Calculated properties

We ran DFT (PBE) on a sheet of MoSSe and found that its mean in-plane stiffness (2D Young's modulus) is 112.8 N/m.
We ran MACE-MPA-0 (machine-learned potential) on a sheet of O2PbSn and found that its mean in-plane stiffness (2D Young's modulus) is 21.92 N/m.
We ran PET-MAD-S 1.6+D3(BJ) (machine-learned potential) on a sheet of PtSe4Sn and found that its mean in-plane stiffness (2D Young's modulus) is 65.85 N/m.
When a sheet of HfS3 is calculated with DFT (PBE), the mean in-plane stiffness (2D Young's modulus) is 93.58 N/m.